First-principles data

A thin film exposing the (10-10) face of InPdTi (≈8 Å thick, In → Ga substitution at the outermost In sites) was studied in HSE06, where its calculated VBM–CBM gap equals 0.00 eV.

Within rMS-RPBEl, NiPtS4 (P2/m) is found to have a calculated VBM–CBM gap of 0.00 eV.

Zn3PtBa(100) surface (I4mm) (thickness t = 8.8 Å) was studied in PBEsol, where its nearest-neighbor distance averaged over all atoms equals 2.653 Å, its vertical distance between the film's topmost and bottommost nuclei equals 7.557 Å and its separation of the closest pair of atoms equals 2.492 Å.

Within r²SCAN+rVV10, NbTaPtTe6 (Cm) is found to have a density of 8.318 g cm⁻³, a nearest-neighbor distance averaged over all atoms of 2.713 Å, a cell length a of 13.72 Å, a lattice parameter b of 3.586 Å, a c-axis length of 11.27 Å and a lattice parameter β (conventional cell) of 117.3 degrees.

A Bi atom occupying a P lattice site in silver orthothiophosphate (Pmn21) (1 out of 4) was studied in LDA (remark: doubtful: it includes the strain energy of another functional's geometry), where its substitutional energy equals 1.92 eV.

PdFeP (P4/nmm) was studied in PBEsol, where its bulk elastic modulus equals 208 GPa.

Within r2SCAN, Cu2SiO3 (Cmc21) is found to have a cell length a of 10.84 Å, a lattice parameter b of 5.224 Å and a c-axis length of 5.052 Å.

Within HSE06, the (110) surface of Sr2Zn3 (Cmce) (7.4 Å film) is found to have an E_vac − E_F of 2.67 eV.

Within HSE06, Cu substituting for Ga in alpha-Ga2O3 (R-3c) (1 in 16) is found to have a calculated highest occupied to lowest unoccupied eigenvalue gap of 2.939 eV, a total spin moment m_s of the cell of 2 μ_B and a highest spin magnetic moment among all atomic sites of 1.105 μ_B.

Within vdW-DF2, a 2D sheet of BiZnCu (Cmcm) (2-layer) is found to have a DOS near E_F (about ±0.2 eV) of 0.320 states/eV per atom.

Within r2SCAN, Zn16CS15 (P3m1) (remark: doubtful: the moment doesn't fit the electron count, so bands are partly filled on this k-mesh) is found to have a highest spin magnetic moment among all atomic sites of 0.736 μ_B.

Within PBEsol, In2Cd2O5(11-20) surface (R3m) (thickness t = 5.3 Å) is found to have a calculated VBM–CBM gap of 0.58 eV.

Rb2BaSn2Se4 (C2/m) was studied in PBEsol, where its CBM effective mass equals 0.29 m_0.

Within r2SCAN, a Ni atom occupying a Cu lattice site in AlCuCoTi (F-43m) (1 out of 8) is found to have a DOS near E_F (about ±0.4 eV) of 0.715 states/eV per atom.

Na2ScSbSeS3 (Pm) was studied in PBEsol, where its density equals 3.698 g cm⁻³, its nearest-neighbor distance averaged over all atoms equals 2.690 Å, its cell length a equals 6.786 Å, its lattice parameter b equals 3.864 Å, its c-axis length equals 7.011 Å and its lattice parameter β (conventional cell) equals 108.7 degrees.

Ru2RhCo5 (P3m1) was studied in v2-sregTM, where its DOS near E_F (about ±0.4 eV) equals 1.098 states/eV per atom, its spin polarization around the Fermi energy equals -15.44 % and its highest spin magnetic moment among all atomic sites equals 1.817 μ_B.

Within r2SCAN, P substituting for C (site 1 of 3) in TiHfCN (P4mm) (1 in 12) is found to have a substitutional energy of 2.50 eV.

Within v2-sregTM, CuI2Br (P21/m) is found to have a hole effective mass (harmonic mean over directions) of 1.365 m_0.

Within SevenNet-l3i5 (machine-learned potential), a Br atom occupying a S lattice site in 1T-niobium(IV) sulfide (1 out of 18) (remark: doubtful: it includes the strain energy of another functional's geometry) is found to have a substitutional energy of -0.30 eV.

The (100) surface of YPt2Cu2 (I4/mmm) (3.7 Å film) was studied in HSE12s, where its E_vac − E_F equals 4.08 eV.

Within vdW-DF-cx, AlBN2(11-20) surface (R3m) (thickness t = 4.3 Å) (remark: doubtful: it includes the strain energy of another functional's geometry) is found to have a surface energy γ of 2.26 J/m^2.

Within r2SCAN, the (010) surface of Tl2Cu2HfSe4 (C2/m) (3.8 Å film) is found to have an ionisation energy of 5.34 eV.

Neutral H in an interstitial position in Pd6Sr2BSi (C2/m) (30-atom cell, μ_i = μ_i(pure element)) was studied in r2SCAN, where its ΔE_f equals 0.14 eV.

Within PBEsol, SrSbS2I(010) surface (P21/m) (thickness t = 15.7 Å) is found to have a nearest-neighbor distance averaged over all atoms of 2.697 Å, a vertical distance between the film's topmost and bottommost nuclei of 13.88 Å and a separation of the closest pair of atoms of 2.399 Å.

A Si atom occupying an O lattice site in magnetite (triiron tetraoxide) (Fd-3m) (x_Si = 6.25%) was studied in r²SCAN+rVV10 (remark: doubtful: the run may have ended in a false, metastable or unconverged electronic or spin state), where its DOS near E_F (about ±0.4 eV) equals 0.512 states/eV per atom, its spin polarization around the Fermi energy equals -73.63 %, its total spin moment m_s of the cell equals 52 μ_B and its highest spin magnetic moment among all atomic sites equals 3.933 μ_B.

Within HSE06, BiInCsH(11-20) surface (P3m1) (thickness t = 7.1 Å) is found to have a calculated direct band gap of 1.540 eV.

A thin film exposing the (100) face of AlIr4 (~9 Å slab cut parallel to the {310} planes of the cubic parent structure) was studied in HSE06, where its E_vac − E_F equals 4.79 eV.

Ti2MgC(11-20) surface (R-3m) (thickness t = 4.6 Å) was studied in r²SCAN+D3(BJ), where its DOS near E_F (about ±0.2 eV) equals 1.053 states/eV per atom.

A neutral Ca vacancy in CaRuCoSi2 (I-4m2) (25-atom cell) was studied in PBEsol, where its DOS near E_F (about ±0.4 eV) equals 0.513 states/eV per atom.

The (110) surface of TiTa4Mo5 (P4/mmm) (9.0 Å film) was studied in PET-OMat-S (machine-learned potential), where its surface energy γ equals 2.45 J/m^2.

Within PBEsol, Al8Rh5Ir (P2/m) is found to have a DOS near E_F (about ±0.4 eV) of 0.426 states/eV per atom and a ΔH_mix relative to Ir3Al4 (R-3m) and Rh3Al4 (R-3m) of 8.023 meV atom⁻¹.

Within r2SCAN, a Cl atom occupying a Se lattice site (site 2 of 2) in a sheet of Mo4S5Se2Te (1 out of 8) (remark: doubtful) is found to have an electron affinity χ of 3.98 eV.